Relaxed structures from a DFT study of B on Ga's site at the perfect screw dislocation in GaAs (F-43m)

They can include metastable forms and reference structures, such as a clean host or a free molecule. Learned potentials proposed many of the starting structures, and made any amorphous part.

The defect in the dipole's cell (As288BGa287, charge +1, net moment 1 μB), relaxed in r2SCAN:
576
Lattice="21.2493 -19.6576 2.0034 20.655 19.6576 -2.0062 0 0 16.0337" pbc="T T T"
Ga 30.11 10.227 -0.979
As 27.784 9.447 -0.759
Ga 13.837 6.894 -0.679
As 13.841 9.35 -0.749
As 25.464 6.193 -0.572
Ga 16.154 10.183 -0.597
Ga 23.122 10.264 -0.571
As 16.152 12.639 -0.559
Ga 25.432 13.554 -0.596
As 18.509 6.127 -0.507
Ga 20.816 6.97 -0.493
As 20.809 9.424 -0.531
As 23.115 12.719 -0.508
Ga 18.461 13.479 -0.471
Ga 18.537 3.675 -0.365
As 18.436 15.933 -0.322
Ga 20.737 16.786 -0.294
Ga 40.717 0.404 0.029
As 20.655 19.235 -0.029
Ga 5.79 0.481 0.113
As 25.762 -3.591 0.385
Ga 14.125 -2.956 0.38
As 5.689 2.921 0.385
Ga 35.998 3.63 0.425
Ga 28.093 -2.726 0.458
As 33.677 2.782 0.599
Ga 8.005 3.695 0.62
As 11.856 -3.885 0.691
As 8.01 6.162 0.733
As 30.405 -6.933 0.836
Ga 11.814 -6.301 0.769
Ga 31.292 6.929 0.881
As 10.335 9.403 0.981
As 31.291 9.389 0.97
As 9.463 -6.976 1.116
Ga 10.33 6.94 1.062
Ga 32.707 -6.118 1.192
Ga 28.912 3.715 1.219
As 28.965 6.162 1.181
Ga 12.664 10.181 1.205
As 32.676 -3.619 1.276
As 12.727 2.784 1.328
Ga 26.618 10.273 1.282
As 15.016 6.093 1.371
Ga 24.294 7.003 1.442
As 17.323 9.382 1.424
As 24.295 9.456 1.417
As 26.619 12.734 1.359
Ga 14.978 13.456 1.43
Ga 7.042 -2.771 1.527
Ga 15.029 3.635 1.517
As 21.986 6.162 1.52
Ga 17.329 6.926 1.473
Ga 19.634 10.221 1.474
As 19.624 12.675 1.526
Ga 21.934 13.517 1.521
As 4.741 -3.644 1.584
Ga 35.015 -2.909 1.591
As 26.62 2.944 1.571
As 10.714 -0.57 1.659
As 19.708 2.854 1.675
Ga 22.005 3.709 1.653
As 21.899 15.969 1.681
Ga 26.726 0.516 1.833
As 34.855 -0.461 1.928
Ga 12.948 0.368 1.916
As 17.509 -0.451 2.02
As 24.45 -0.381 1.956
Ga 2.281 0.438 2.005
Ga 19.8 0.407 1.963
Ga 37.2 0.381 2.018
As 6.958 -0.335 2.096
As 20.006 -16.804 2.292
Ga 22.312 -15.952 2.307
As 22.221 -3.677 2.285
Ga 17.574 -2.903 2.272
Ga 24.526 -2.826 2.32
As 22.286 -13.496 2.443
As 19.934 -6.979 2.439
Ga 22.246 -6.134 2.443
As 15.273 -3.755 2.401
As 37.169 2.821 2.385
Ga 4.535 3.73 2.406
Ga 17.633 -12.734 2.487
Ga 24.599 -12.659 2.516
As 17.626 -10.278 2.539
As 24.597 -10.198 2.547
Ga 19.941 -9.436 2.489
Ga 15.281 -6.209 2.535
As 15.313 -13.572 2.586
As 26.916 -6.895 2.607
As 29.265 -3.61 2.626
Ga 10.614 -2.917 2.61
Ga 26.91 -9.357 2.678
As 9.176 3.011 2.722
Ga 32.523 3.64 2.731
Ga 12.965 -9.488 2.751
As 12.97 -7.037 2.768
Ga 29.246 -6.098 2.787
As 32.476 6.1 2.828
Ga 30.115 10.236 3.026
Ga 9.077 0.605 3.068
As 11.522 6.108 3.134
As 33.916 -7.02 3.19
Ga 8.291 -6.104 3.184
As 30.143 3.013 3.211
Ga 11.524 3.64 3.228
Ga 27.789 6.976 3.235
As 27.792 9.437 3.247
Ga 13.84 6.919 3.332
As 13.831 9.38 3.261
As 8.316 -3.634 3.36
Ga 31.556 -2.951 3.372
As 25.464 6.195 3.44
Ga 16.15 10.192 3.41
Ga 23.118 10.257 3.437
As 16.143 12.65 3.447
Ga 25.427 13.546 3.404
As 18.5 6.117 3.501
Ga 20.81 6.962 3.516
As 20.805 9.417 3.476
As 23.111 12.711 3.498
Ga 18.455 13.486 3.538
As 36.215 -3.744 3.569
Ga 3.545 -2.835 3.648
As 16.216 2.813 3.582
Ga 18.525 3.661 3.643
Ga 25.456 3.751 3.582
Ga 38.52 -2.9 3.699
As 23.17 2.892 3.679
As 18.425 15.942 3.688
Ga 20.728 16.792 3.719
Ga 29.869 0.738 3.832
Ga 23.268 0.446 3.93
As 3.386 -0.396 3.991
As 20.985 -0.42 3.977
As 27.78 -0.39 3.959
As 38.448 -0.449 3.953
Ga 16.267 0.374 3.963
Ga 40.746 0.405 4.004
As 20.636 19.241 3.995
As 13.94 -0.483 4.067
Ga 5.654 0.437 4.075
Ga 33.925 0.407 4.092
As 23.481 -16.771 4.287
Ga 18.83 -15.994 4.327
As 18.745 -3.723 4.289
Ga 21.044 -2.869 4.257
Ga 18.767 -6.178 4.437
As 25.689 -3.646 4.402
Ga 14.08 -2.928 4.386
As 5.71 2.906 4.395
As 18.802 -13.539 4.471
As 25.762 -13.474 4.527
Ga 21.116 -12.696 4.456
As 21.107 -10.239 4.496
Ga 23.422 -9.401 4.534
As 16.457 -7.02 4.525
As 23.411 -6.942 4.476
Ga 28.009 -2.847 4.516
As 31.726 -0.616 4.487
Ga 36.005 3.646 4.456
Ga 14.151 -12.761 4.639
Ga 16.461 -9.474 4.561
Ga 25.725 -6.108 4.57
Ga 28.076 -12.656 4.698
As 14.147 -10.311 4.707
As 28.076 -10.201 4.705
As 11.747 -3.667 4.676
As 33.693 2.806 4.652
Ga 7.998 3.831 4.68
Ga 11.761 -6.153 4.768
As 7.987 6.253 4.757
Ga 30.403 -9.429 4.936
As 30.414 -6.971 4.854
Ga 31.293 6.941 4.9
As 10.339 9.409 4.994
As 31.291 9.399 4.977
As 9.454 -6.957 5.129
Ga 10.333 6.951 5.069
Ga 32.767 -6.31 5.199
As 28.962 6.177 5.221
As 32.814 -3.889 5.29
Ga 28.924 3.731 5.347
Ga 12.667 10.174 5.25
Ga 26.608 10.275 5.281
As 12.721 2.735 5.367
As 15.009 6.079 5.379
As 17.319 9.38 5.429
As 24.291 9.453 5.424
As 26.605 12.729 5.365
Ga 7.061 -2.813 5.501
Ga 15.027 3.612 5.535
As 21.983 6.159 5.527
Ga 17.324 6.92 5.482
Ga 24.29 7.001 5.455
Ga 19.634 10.221 5.481
As 19.626 12.678 5.532
Ga 14.984 13.443 5.454
Ga 21.939 13.522 5.527
As 4.746 -3.659 5.585
Ga 35.085 -2.953 5.6
As 26.62 2.922 5.587
Ga 9.04 0.553 5.675
As 19.704 2.853 5.681
Ga 22.001 3.707 5.666
As 21.907 15.977 5.685
Ga 19.793 0.404 5.932
Ga 26.628 0.487 5.931
As 17.509 -0.459 5.963
As 35.147 -0.502 5.959
As 6.831 -0.392 6.027
As 24.367 -0.394 5.997
Ga 37.392 0.382 6.03
Ga 12.855 0.328 6.131
Ga 2.278 0.437 6.051
As 20.007 -16.806 6.296
Ga 22.312 -15.96 6.31
As 22.2 -3.687 6.303
Ga 17.565 -2.907 6.265
Ga 24.499 -2.838 6.35
As 22.287 -13.505 6.45
As 15.266 -3.76 6.38
As 37.201 2.815 6.391
Ga 4.531 3.726 6.389
Ga 17.638 -12.728 6.501
Ga 24.598 -12.667 6.526
Ga 19.94 -9.437 6.502
As 19.926 -6.982 6.454
Ga 15.281 -6.213 6.53
Ga 22.236 -6.143 6.458
As 15.322 -13.56 6.61
As 17.626 -10.274 6.554
As 24.588 -10.212 6.555
As 26.897 -6.938 6.612
As 29.231 -3.683 6.626
Ga 12.965 -9.481 6.728
Ga 26.906 -9.396 6.683
As 12.963 -7.028 6.716
As 9.17 2.868 6.655
Ga 29.221 -6.144 6.793
Ga 10.613 -3.018 6.823
Ga 32.436 3.648 6.782
As 32.464 6.108 6.846
As 31.681 -0.645 7.016
Ga 30.11 10.233 7.038
As 10.7 -0.592 7.082
As 11.507 6.102 7.139
Ga 8.271 -6.113 7.202
Ga 31.576 -3.075 7.197
Ga 11.48 3.639 7.205
Ga 27.764 7.024 7.244
As 33.919 -7.033 7.267
As 30.119 2.866 7.291
Ga 13.836 6.894 7.343
As 13.838 9.351 7.279
As 27.778 9.466 7.251
As 8.275 -3.656 7.399
As 25.459 6.188 7.448
Ga 16.153 10.181 7.423
Ga 23.122 10.265 7.446
Ga 25.433 13.551 7.418
As 18.509 6.126 7.51
Ga 20.818 6.969 7.525
As 20.809 9.424 7.485
As 16.15 12.637 7.464
As 23.114 12.72 7.509
Ga 18.459 13.479 7.549
As 36.221 -3.762 7.611
As 16.24 2.818 7.599
Ga 25.465 3.739 7.603
Ga 38.52 -2.907 7.725
Ga 3.559 -2.828 7.651
As 23.165 2.891 7.691
Ga 18.537 3.674 7.654
As 18.433 15.933 7.703
Ga 20.734 16.786 7.728
Ga 33.837 0.326 7.9
As 38.46 -0.461 8.027
As 3.481 -0.384 8.009
As 20.912 -0.421 7.995
As 27.76 -0.404 7.956
Ga 16.438 0.382 7.967
Ga 23.192 0.444 7.958
Ga 40.739 0.403 8.046
As 20.651 19.234 8.001
As 14.195 -0.504 8.054
Ga 5.786 0.48 8.131
As 23.474 -16.77 8.3
Ga 18.845 -15.986 8.339
As 18.719 -3.721 8.297
Ga 21.018 -2.87 8.268
Ga 29.958 0.562 8.286
Ga 18.752 -6.176 8.447
As 25.685 -3.666 8.407
Ga 14.128 -2.954 8.397
As 5.688 2.921 8.403
Ga 35.985 3.614 8.447
As 18.812 -13.535 8.48
As 25.763 -13.475 8.54
Ga 21.122 -12.696 8.463
As 21.108 -10.242 8.505
Ga 23.42 -9.406 8.544
As 16.441 -7.014 8.536
As 23.407 -6.952 8.485
Ga 27.993 -2.826 8.501
Ga 16.45 -9.47 8.572
Ga 25.719 -6.121 8.575
As 33.674 2.736 8.617
Ga 8.004 3.694 8.638
Ga 14.138 -12.743 8.652
Ga 28.071 -12.638 8.744
As 14.127 -10.282 8.717
As 28.075 -10.189 8.733
As 11.858 -3.883 8.707
Ga 11.816 -6.298 8.786
As 8.009 6.161 8.752
As 30.406 -6.962 8.864
Ga 31.289 6.96 8.914
Ga 30.408 -9.425 8.951
As 10.335 9.4 9.005
As 31.295 9.414 8.992
As 9.464 -6.971 9.131
Ga 10.329 6.938 9.082
Ga 32.721 -6.184 9.222
As 28.944 6.25 9.214
Ga 12.662 10.182 9.24
As 32.718 -3.715 9.313
As 12.727 2.784 9.347
Ga 28.942 3.83 9.281
Ga 26.617 10.278 9.303
As 15.016 6.094 9.391
As 17.323 9.382 9.444
As 24.295 9.46 9.433
As 26.62 12.738 9.377
Ga 7.042 -2.771 9.543
Ga 15.03 3.635 9.537
As 21.987 6.161 9.539
Ga 17.33 6.926 9.491
Ga 24.295 7.007 9.461
Ga 19.635 10.221 9.492
As 19.624 12.675 9.546
Ga 14.976 13.453 9.456
Ga 21.934 13.517 9.539
As 4.741 -3.646 9.6
Ga 35.039 -2.937 9.607
As 26.658 2.905 9.58
As 10.717 -0.569 9.676
As 19.708 2.853 9.697
Ga 22.005 3.707 9.68
As 21.897 15.968 9.701
As 34.917 -0.495 9.942
Ga 12.952 0.369 9.933
Ga 26.598 0.438 9.911
As 17.505 -0.451 10.045
As 24.334 -0.397 9.995
Ga 2.278 0.436 10.029
Ga 19.795 0.408 9.997
Ga 37.232 0.371 10.031
As 6.958 -0.336 10.113
As 20.01 -16.805 10.311
Ga 22.314 -15.953 10.326
As 22.19 -3.693 10.304
Ga 17.574 -2.903 10.294
Ga 24.486 -2.838 10.342
As 15.274 -3.751 10.42
As 37.171 2.812 10.401
Ga 4.535 3.73 10.425
As 22.285 -13.499 10.462
Ga 17.631 -12.741 10.506
Ga 24.597 -12.664 10.535
Ga 19.935 -9.444 10.508
As 19.922 -6.988 10.458
Ga 22.23 -6.146 10.463
As 15.313 -13.582 10.605
As 17.621 -10.284 10.557
As 24.592 -10.206 10.564
As 26.907 -6.911 10.622
Ga 15.284 -6.204 10.555
As 29.259 -3.634 10.616
Ga 10.616 -2.915 10.627
Ga 26.904 -9.366 10.697
As 9.176 3.011 10.739
Ga 32.476 3.644 10.745
Ga 12.971 -9.474 10.772
As 12.973 -7.026 10.787
Ga 29.233 -6.102 10.8
Ga 30.043 0.602 10.837
As 32.482 6.105 10.841
Ga 30.115 10.246 11.05
Ga 9.077 0.605 11.084
As 33.911 -7.02 11.243
Ga 8.292 -6.102 11.201
As 30.132 3.001 11.222
Ga 11.524 3.64 11.247
As 11.523 6.108 11.154
Ga 31.561 -2.897 11.32
Ga 27.781 7.003 11.277
As 13.831 9.382 11.289
As 27.788 9.458 11.278
As 8.318 -3.632 11.377
Ga 13.84 6.92 11.354
Ga 16.151 10.194 11.431
Ga 25.429 13.544 11.424
As 18.502 6.116 11.519
As 25.465 6.195 11.455
Ga 20.811 6.963 11.533
As 20.807 9.417 11.493
Ga 23.119 10.258 11.455
As 16.142 12.65 11.471
As 23.113 12.711 11.515
As 36.208 -3.75 11.607
As 16.217 2.812 11.601
Ga 25.479 3.745 11.56
Ga 18.453 13.487 11.558
Ga 38.51 -2.903 11.726
Ga 3.545 -2.838 11.667
As 23.184 2.892 11.699
Ga 18.525 3.661 11.664
As 18.42 15.942 11.712
Ga 20.723 16.792 11.74
As 27.926 -0.316 11.871
As 38.428 -0.453 11.996
As 3.386 -0.398 12.012
As 20.979 -0.418 12.022
Ga 16.268 0.374 11.988
Ga 23.26 0.446 11.991
Ga 40.729 0.402 12.036
As 20.63 19.24 12.02
As 13.941 -0.483 12.087
Ga 33.864 0.34 12.065
Ga 5.654 0.437 12.094
As 31.639 -0.588 12.195
As 23.481 -16.772 12.307
Ga 18.828 -15.997 12.345
As 18.745 -3.723 12.312
Ga 21.044 -2.868 12.284
As 25.69 -3.636 12.4
Ga 14.082 -2.927 12.406
Ga 27.983 -2.75 12.437
As 5.711 2.906 12.413
As 18.802 -13.541 12.49
As 25.763 -13.473 12.546
Ga 21.116 -12.696 12.474
As 21.106 -10.239 12.515
As 16.458 -7.019 12.544
As 23.412 -6.939 12.491
Ga 18.767 -6.177 12.458
Ga 35.988 3.631 12.467
Ga 16.462 -9.473 12.579
Ga 23.421 -9.398 12.551
Ga 25.725 -6.096 12.577
As 33.683 2.763 12.631
Ga 14.15 -12.758 12.652
Ga 28.076 -12.652 12.717
As 14.15 -10.308 12.725
As 28.078 -10.197 12.724
As 11.748 -3.664 12.695
Ga 7.998 3.833 12.698
Ga 11.763 -6.148 12.788
As 7.989 6.256 12.774
As 30.411 -6.957 12.868
Ga 31.289 6.938 12.909
Ga 30.403 -9.416 12.953
As 10.338 9.419 13.01
As 31.292 9.396 12.995
As 9.454 -6.949 13.149
Ga 10.334 6.958 13.087
Ga 32.747 -6.241 13.234
As 28.971 6.154 13.24
As 32.757 -3.81 13.315
Ga 28.955 3.692 13.306
Ga 12.661 10.197 13.269
Ga 26.609 10.278 13.311
As 12.72 2.734 13.385
As 15.011 6.075 13.395
As 17.322 9.379 13.446
As 24.292 9.453 13.443
As 26.605 12.731 13.39
Ga 7.063 -2.813 13.518
As 21.984 6.161 13.545
Ga 17.325 6.92 13.498
Ga 24.292 7.001 13.466
Ga 19.636 10.221 13.497
As 19.629 12.677 13.548
Ga 14.977 13.456 13.474
Ga 21.941 13.521 13.544
As 4.748 -3.66 13.602
Ga 35.043 -2.946 13.624
As 26.641 2.937 13.581
Ga 15.026 3.61 13.552
Ga 9.041 0.553 13.69
As 19.709 2.853 13.699
Ga 22.006 3.709 13.676
As 21.91 15.976 13.7
Ga 26.79 0.509 13.869
As 17.51 -0.458 13.99
As 35.051 -0.498 13.999
As 6.833 -0.392 14.043
As 24.486 -0.369 14.013
Ga 19.793 0.405 13.967
Ga 12.852 0.328 14.149
Ga 2.274 0.437 14.07
Ga 37.317 0.37 14.063
As 20.004 -16.807 14.314
Ga 22.31 -15.96 14.329
As 22.227 -3.672 14.323
Ga 17.567 -2.906 14.287
As 15.268 -3.76 14.401
Ga 24.532 -2.811 14.358
As 37.19 2.813 14.405
Ga 4.532 3.729 14.406
As 22.288 -13.503 14.468
Ga 17.633 -12.732 14.518
Ga 24.6 -12.661 14.544
Ga 19.942 -9.433 14.521
As 19.937 -6.976 14.473
Ga 15.281 -6.214 14.549
Ga 22.25 -6.129 14.476
As 15.316 -13.572 14.622
As 17.627 -10.276 14.571
As 24.592 -10.204 14.571
As 26.903 -6.92 14.62
As 29.205 -3.644 14.579
Ga 12.965 -9.483 14.745
Ga 26.908 -9.382 14.699
As 12.964 -7.029 14.734
As 9.171 2.868 14.671
Ga 32.432 3.572 14.742
Ga 29.219 -6.106 14.795
Ga 10.612 -3.017 14.842
As 32.439 6.052 14.847
As 31.49 -0.423 15.036
As 10.698 -0.592 15.1
Ga 8.271 -6.112 15.223
Ga 31.485 -2.898 15.185
Ga 11.479 3.64 15.221
As 11.507 6.104 15.154
As 33.907 -7.003 15.285
As 30.094 2.69 15.283
Ga 27.781 6.998 15.257
As 8.274 -3.655 15.418
As 36.202 -3.748 15.631
B 29.909 0.658 15.57
As 16.241 2.817 15.615
Ga 25.462 3.746 15.579
Ga 38.504 -2.904 15.744
Ga 3.561 -2.828 15.667
As 23.171 2.891 15.701
As 28.09 -0.236 15.939
Ga 33.72 0.391 15.934
As 38.428 -0.457 16.046
As 3.485 -0.384 16.023
As 20.96 -0.414 16.011
Ga 16.431 0.382 15.986
Ga 23.26 0.443 15.959
As 14.19 -0.505 16.072
As 23.474 -16.768 16.317
As 18.732 -3.718 16.315
Ga 21.036 -2.864 16.283
Ga 18.838 -15.987 16.354
As 18.813 -13.533 16.496
Ga 21.125 -12.688 16.479
As 21.12 -10.23 16.522
As 23.439 -6.919 16.502
Ga 18.756 -6.175 16.464
As 25.766 -13.471 16.556
Ga 16.444 -9.479 16.587
Ga 23.435 -9.383 16.561
As 16.442 -7.019 16.553
Ga 25.76 -6.068 16.586
Ga 14.119 -12.772 16.661
As 14.119 -10.303 16.731
As 28.078 -10.177 16.748
Ga 28.073 -12.63 16.76
Ga 30.41 -9.404 16.965
